Compound	Space group	Case	experimental value	Functional	Remark	Result
an extra Ga atom in amorphous Ga2O3	-	charge +3, mean over cells	-	DFT-r2SCAN	not checked against measurements; a learned potential made the glass; a lower path may be missing	diffusion barrier for 10 Å of travel starting at the global-minimum site 3.20 eV
cleavage of the SiH(OH)-Si back bond (the Si-Si bond) by aqueous HF<sub>2</sub>⁻ and NH<sub>4</sub>⁺ on an edge of a ten-atom Si cluster capped with H, representing a Si(100) face	-	with 3 extra water molecules treated explicitly, 1 mol L⁻¹ preassembled etchant, via an associative pathway	-	r2SCAN-D4/SMD//B3LYP-D4	this method missed its lab check	largest free energy barrier at 25 °C measured from the reactants or any preceding minimum 62.7 kJ/mol; base-10 logarithm of the per-bond Eyring rate in s⁻¹ at 25 °C and a pre-associated etchant concentration of 1 mol L⁻¹ 1.8
amorphous indium gallium zinc oxide with an atomic ratio of In:Ga:Zn = 2:1:1	-	Ga atom (with a share of the trapped electrons; neighbours O at 1.88, 2.01, 2.02 and 2.04 Å; nearest metal Ga at 2.64 Å; 1.94 Å from the defect) at an O vacancy with one H 2.1 Å away (charge -1; as H on metal; the missing O was bonded to 2 Ga and 1 Zn; the metals nearest to the vacant site are Ga at 1.6 Å, Zn at 1.9 Å, Ga at 1.9 Å, Ga at 2.7 Å and Zn at 3.4 Å)	-	DFT-r2SCAN	not checked against measurements; a learned potential made the glass; it may ionize in a larger cell; metals trap two of the electrons, and in HSE06 such forms are almost never as stable as charge +1; without the cell's charged background, about 0.2 eV higher per unit of positive charge; with the core hole its sign may differ	Ga 1s BE shift (initial state only) vs. mean Ga BE of the defect-free film 0.33 eV; initial-state Ga 1s core-level binding energy shift relative to the same atom in the defect-free structure 0.10 eV
amorphous SiO<sub>2</sub> surface with 4.1 fluorine atoms per square nanometer	-	etch step (*O)2SiF2 + H(g) → (*O)SiHF2 + *O• (H• breaking the Si-O back bond, from the Si side), initial bond lengths of one Si at the site: Si–F 1.56, 1.58 Å and Si–O 1.60, 1.61 Å, 1.60 Å bond cleaved, 1.45 nm² cell	-	rev-vdW-DF2//r2SCAN+rVV10	not checked against measurements; one patch of a glass that a learned potential made; one site of one small amorphous model; the surface is metastable, as it has a lower form	pre-reaction adsorption energy (negative = favorable) -0.11 eV
beta-Ga2O3	C2/m	N on O's site next to S on O's site, in its lowest form at each charge	-	DFT-HSE06	not checked against measurements	P<sub>min</sub> (q = +1, E<sub>F</sub> at VBM), lowest principal value of the elastic dipole tensor P<sub>ij</sub> (P > 0 for expansion) 4.8 eV; middle principal elastic dipole moment at charge +1, Fermi level at VBM (sign convention: positive expands the crystal) 17.5 eV; largest eigenvalue of the defect force-dipole tensor at charge +1, with the Fermi level at the valence band edge (positive when the defect expands the lattice) 17.9 eV
β-N<sub>4</sub>Si<sub>3</sub>	-	defect pair of B at the Si position and Mg at the Si position (B<sub>Si</sub>–Mg<sub>Si</sub>), charge -2, spin 1/2, about Cs symmetry, nucleus: Si with 4 N at 1.72 to 1.74 Å, 1.74 Å from the atom with the most spin	-	DFT-HSE06	the isotropic part lacks core polarization	isotropic part of the ²⁹Si hyperfine tensor 31.9 MHz; anisotropic HF interaction constant b for ²⁹Si (defined by A∥ = a + 2b) -0.90 MHz
Ru(0001) with hcp-site O at one-quarter-monolayer coverage in a (2×2) arrangement	-	band of the bend of CH bonded to two C and Ru (mixed with the C-C stretch of CH bonded to two C and Ru; the 5th highest in wavenumber of 7 such; 2 modes per cell) at the reacting site after the step RuCp2 → Ru(C5H5)* + C5H5*, slab model with a cell area of 1.0 nm²	-	rev-vdW-DF2	not checked against measurements; another conformer than in r2SCAN+rVV10; the product may have lower forms	infrared intensity I<sub>⊥</sub> (per cell, field perpendicular to the surface plane) 0.0 km/mol
clean Ir(111)	-	ordered monolayer of the carboxylic acid C13H26O2 (R-COOH → RCOO* + ½ H2, R = dodecyl), molecules packed at 5.24 per nm², 1 to a cell	-	r2SCAN+rVV10 on rev-vdW-DF2 geometries	not checked against measurements	surface work function prior to functionalisation 5.64 eV
initially bare wurtzite ZnO(10-10), after replacing 1.5 O per nm² by 2 Br each	-	1.34 nm² cell	-	r2SCAN+rVV10	a rebuilt layer, which a real surface needn't reach	valence-band maximum (VBM) of the upper half-slab on the absolute vacuum scale -6.14 eV; lowest unoccupied eigenvalue of the upper half of the slab, aligned to the vacuum level -4.65 eV
hafnium oxide HfO<sub>2</sub>	Pca2<sub>1</sub>	Y at the Hf position (Y<sub>Hf</sub>), q = 0, S = 1/2, approximately C1 symmetry	-	r2SCAN on HSE06 geometries	a lower, rearranged state exists; the defect's images may have set the spin's place; the electron may be partly the host's own	total spin population on the Hf atoms -0.04 electrons; total spin population on the O atoms 1.04 electrons; total spin population on the Y atoms 0.00 electrons
a 2-atom Ru cluster on bare monoclinic WO3(001)	-	lowest form found, unreacted with the surface	-	HSE06+D3(BJ)//r2SCAN+rVV10	the same calculation in r2SCAN+rVV10 missed its lab check; an atom lies within the surface	energy per atom to break the cluster up completely into isolated adatoms on the surface 0.11 eV; binding energy of one atom to the rest of the adsorbed cluster, relative to an isolated adatom (positive if bound) 0.23 eV; cluster binding energy per atom with respect to atoms in vacuum (> 0 if bound) 3.02 eV
Co	Fm-3m	(301) surface, unreconstructed, vicinal to (100)	Co (fcc, Fm-3m): work function 5 eV	RPBE on rescaled PBEsol geometries	not checked against measurements	work function φ 4.12 eV
added Mo atom in a-As<sub>2</sub>Se<sub>3</sub>	-	+4 charge state, Fermi level at the middle of the gap, averaged over supercells using the most stable site in each	-	r2SCAN+rVV10 on r2SCAN geometries	not checked against measurements; a learned potential made the glass; the guest binds to a flaw of the glass in some cells	dissolution energy relative to bulk Mo 2.42 eV; solution energy with a gas-phase Mo atom as reference -3.57 eV
ZrO<sub>2</sub>:La (Pca2₁, 6.25% cation-site substitution, 1.56% of O sites vacant for charge balance)	-	(001) film with ε<sub>xx</sub> = ε<sub>yy</sub> = -1% in the film plane, one Zr<sub>30</sub>La<sub>2</sub>O<sub>63</sub> SQS supercell, homogeneous reversal, former spacer layers carrying the polarization afterwards and former polar layers acting as spacers	-	r2SCAN+rVV10	this method missed its lab check; real films switch at far lower fields	ideal coercive field from the steepest point of the switching energy profile, forward 8.8 MV/cm; backward intrinsic coercive field (maximum-slope estimate from the switching path) 2.1 MV/cm
wet-etch step in which HCl in water breaks the Al-O bond of the Al<sub>2</sub>O<sub>3</sub> cluster model AlF<sub>2</sub>(H<sub>2</sub>O)-OAl(OH)<sub>2</sub>(H<sub>2</sub>O)	-	via initial addition of the incoming ligand to the metal, 1 M etchant as a preformed complex, 3 added explicit waters	-	r2SCAN-D4/SMD//B3LYP-D4	this method missed its lab check; the metal has fewer neighbors than in many solids, so may react far more easily than its film; the metal may hold too few waters; ωB97M-V's barriers on metals are below measured ones; forms with a further bridge, which can be much lower, were left out	largest free energy barrier at 25 °C measured from the reactants or any preceding minimum 59.1 kJ/mol; base-10 logarithm of the per-bond Eyring rate in s⁻¹ at 25 °C and a pre-associated etchant concentration of 1 mol L⁻¹ 2.4
rutile O<sub>2</sub>Ti	-	defect pair of Al at the Ti position and Mg at the Ti position (Al<sub>Ti</sub>–Mg<sub>Ti</sub>), charge 0, spin 1/2, about C1 symmetry, nucleus: O with 1 O at 1.33 Å, 1 Al at 2.04 Å and 1 Ti at 2.23 Å, with the most spin	-	DFT-HSE06	a lower, rearranged state exists	¹⁷O principal hyperfine coupling constant (smallest in magnitude) 38.6 MHz; oxygen-17 hyperfine interaction tensor eigenvalue with the middle absolute value 42.1 MHz; ¹⁷O principal hyperfine coupling constant (largest in magnitude) -215 MHz; core-polarisation term of the isotropic ¹⁷O HFCC 70.4 MHz
hydroxylated α-Al<sub>2</sub>O<sub>3</sub> (0001) with a bridging OH density of 15.3 nm⁻²	-	reaction O-H* + O-Si(OH)3* → (O)2Si(OH)2* + H2O (condensation; following O-H* + SiCl4 → O-SiCl3* + HCl and then O-SiCl3* + H2O → O-SiCl2(OH)* + HCl and then O-SiCl2(OH)* + H2O → O-SiCl(OH)2* + HCl and then O-SiCl(OH)2* + H2O → O-Si(OH)3* + HCl; the grafted Si is bonded to one O of the surface), computational cell spanning 1.37 nm^2	-	HSE06-D3(BJ)//r2SCAN+rVV10	not checked against measurements	energy of reaction including desorption of the gaseous product 1.25 eV; ΔE (reaction, separated products, best site found) 0.95 eV; ΔE to the adsorbed products (before desorption) 0.63 eV; ΔE for desorption of the volatile product 0.62 eV
the third transition state in the aqueous cleavage of the Si-N bond of Si(OH)3-NHSi(NH2)3 (a cluster model of silicon nitride) by water	-	3 further explicit waters, in pure water, associative path; at this point: Si-N breaks	-	B3LYP-D4/C-PCM	-	internuclear distance of the scissile Si–N bond to the leaving group 2.394 angstrom; absolute value of the imaginary frequency 154 cm^-1
a-HfO<sub>2</sub> on monolayer MoS<sub>2</sub>	-	added Cl atom (bonded to 3 Mo at 2.50 to 2.81 Å; 1.2 Å into the monolayer MoS2 from the interface) at Cl on S's site with added H (charge 0; spin moment 2 μB; 0.5 Å into the monolayer MoS2 from the interface) in a stack	-	r2SCAN ΔSCF on HSE06+D3(BJ) geometries	atoms' shifts narrowly missed their lab check; one small model of the interface; the mean of any spin-split line	Cl 2p3/2 binding energy referenced to the valence band maximum of monolayer MoS<sub>2</sub>, single-line calibrated 197.23 eV
h-BN	P6<sub>3</sub>/mmc	interstitial H (H<sub>i</sub>), total spin moment of 0 μB in the +1 charge state and 1 μB in the 0 charge state	-	HSE06 + one-dimensional multiphonon theory	one charge is never the lowest (negative U); the carrier changes its orbital on the way; such values missed their lab check badly, and real capture can be far faster	σ<sub>p</sub> (direct multiphonon, 300 K, q = 0) 5.8e-18 cm²; σ<sub>p</sub> (direct multiphonon, 150 K, q = 0) 7.3e-18 cm²; σ<sub>p</sub> (direct multiphonon, 450 K, q = 0) 5.8e-18 cm²; C<sub>p</sub> (300 K, direct multiphonon capture, defect charge q = 0 before capture) 4.4e-11 cm³/s; thermal activation energy of σ<sub>p</sub> near 300 K, hole capture by the defect in charge state 0 0.00 eV
amorphous indium gallium zinc oxide with an atomic ratio of In:Ga:Zn = 2:1:2	-	Zn atom (with a share of the trapped electrons; neighbours O at 1.91 and 1.97 Å; nearest metal Ga at 2.49 Å; 1.5 Å from the defect) at an O vacancy (charge 0; the missing O was bonded to 2 In, 1 Ga and 1 Zn; nearest metals Zn at 1.5 Å, Ga at 1.6 Å, In at 2.7 Å, In at 2.7 Å and Zn at 3.2 Å)	-	r2SCAN ΔSCF	not checked against measurements; a learned potential made the glass	Zn 2p binding energy relative to the average for zinc in the defect-free film 0.21 eV
La<sub>2</sub>Si<sub>2</sub>O<sub>7</sub> (amorphous)	-	one N2 molecule, lowest-energy site in one cell, centered 2.74 Å from the nearest atom of the pristine glass, shortest contact N–O 2.70 Å	-	PBE0-D3(BJ) on r2SCAN+rVV10 geometries	not checked against measurements; a learned potential made the glass	incorporation energy relative to the isolated gas species (negative if bound) -0.16 eV
interstitial H near the interface of pseudomorphic Ge on Si(001)	-	4.1 Å into Si from interface 1, 2 Si bonds at q = +1, 1 Si bonds at q = -1	-	DFT-HSE06	one site in one model; this method missed its lab check	isotropic hyperfine coupling constant A<sub>iso</sub> of the 29Si nucleus with the most spin density, charge state 0 -113.7 MHz
TS for gas-phase protolytic ligand exchange between ReF<sub>6</sub> and (CH<sub>3</sub>)<sub>3</sub>CNH<sub>2</sub> forming Re((CH<sub>3</sub>)<sub>3</sub>CNH)F<sub>5</sub> with release of HF	-	S = 1/2 pathway	-	ωB97X-D3(BJ)	-	absolute value of the imaginary frequency 489 cm^-1; overall charge on the first reactant's atoms by Hirshfeld (stockholder) partitioning -0.21 e; summed atomic spin populations Σρ_spin of the reactant 1 fragment 0.99
wurtzite AlN	P6<sub>3</sub>mc	defect pair of Ca at the Al position and Mg at the Al position (Ca<sub>Al</sub>–Mg<sub>Al</sub>), charge +1, spin 3/2, about Cs symmetry, nucleus: Al with 4 N at 1.86 to 1.90 Å, 5.24 Å from the atom with the most spin, mean of 2 alike	-	PBEsol on HSE06 geometries	a state with opposed spins is lower; the ground state is unsure	²⁷Al C<sub>Q</sub> 4.58 MHz; integrated spin magnetization in the atom's Voronoi volume -0.001 electrons
tantalum carbide Ta<sub>2</sub>C	P-3m1	Pt at the Ta position (Pt<sub>Ta</sub>), element-rich limits at μ<sub>i</sub> = μ<sub>i</sub>(pure element) or where a vacancy formation energy reaches zero, other compounds neglected	-	RPBE on r2SCAN geometries	not checked against measurements	defect formation energy of dissolved Pt, Ta-rich chemical potentials, bulk Pt reference 2.19 eV; defect formation energy of dissolved Pt, C-rich chemical potentials, bulk Pt reference 1.20 eV
a shorted capacitor of polar (Pca21) Hf0.5Zr0.5O2 (001) between O-ended RuO2(100) electrodes	-	8 cation planes thick, ordered alloy, rutile RuO2 strained to fit the film, abrupt single-domain model, polarization counted from cubic fluorite, with 1/2 O added and 1/2 H added for each outermost cation at its top interface, polarized away from the top interface, planes counted from the interface that the polarization points away from	-	r2SCAN+rVV10	not checked against measurements; the film became distorted at an interface	average Bader charge of the cations in cation plane 1 2.65 e; average Bader charge of the cations in cation plane 2 2.68 e; average Bader charge of the cations in cation plane 3 2.67 e; average Bader charge of the cations in cation plane 4 2.67 e; average Bader charge of the cations in cation plane 5 2.67 e; average Bader charge of the cations in cation plane 6 2.67 e
O-deficient site (V_O) with added H close to the a-HfO<sub>2</sub>/a-Al<sub>2</sub>O<sub>3</sub> interface	-	0.1 Å into the a-Al<sub>2</sub>O<sub>3</sub> from interface 1	-	DFT-HSE06	one site in one model; the glass itself may hold the carrier; this method missed its lab check	ε(+1/-1) − E<sub>VBM</sub>, a-HfO<sub>2</sub> 4.66 eV
clean W(110)	-	Ru atom (bonded to 8 C, and to W of the surface) of intact adsorbed RuCpEt(CO)2, surface concentration Γ = 0.88 nm⁻²	-	r2SCAN ΔSCF on r2SCAN+rVV10 geometries	not checked against measurements; less sure for a transition metal in a compound	core-level Ru 3d5/2 binding-energy shift (relative to Ru bonded to 8 C in gaseous RuCpEt(CO)2, after adding the adsorbate-free surface's work function) -1.76 eV; initial-state part of the Ru 3d5/2 shift (relative to Ru bonded to 8 C in gaseous RuCpEt(CO)2, after adding the adsorbate-free surface's work function) 1.06 eV; final-state (screening) part of the Ru 3d5/2 shift (relative to Ru bonded to 8 C in gaseous RuCpEt(CO)2, after adding the adsorbate-free surface's work function) -2.82 eV
cubic SrTiO3	Pm-3m	interstitial Li	-	HSE06 + a hydrogenic model with r2SCAN's band mass	a lower state may be missing; the host's gap is unsure; this method missed its lab check	(+1/0) thermodynamic transition level above the valence band edge 3.33 eV; (+1/0) thermodynamic transition level below the conduction band edge 0.00 eV
Os-Al compound OsAl	Pm-3m	bound Ar–vacancy pair, with the vacancy on the Os site,, Ar coordinated by 8 Al and 6 Os, vacancy formation energy included, Ar referenced to Ar gas and removed Os to elemental Os	-	RPBE on rescaled r2SCAN geometries	not checked against measurements	solution energy without ZPE correction 7.42 eV; heat of solution with the ZPE correction calculated in r2SCAN 7.45 eV
Zn substituting for Si at the (131) twin boundary in C54 TiSi2	-	substituting for Si 0.4 Å from the boundary plane, one solute atom per 0.73 nm², with a the shortest axis and c the longest	-	DFT-r2SCAN	not checked against measurements	ΔE<sub>seg</sub> from a substitutional site in bulk TiSi<sub>2</sub> (negative = attractive) -0.46 eV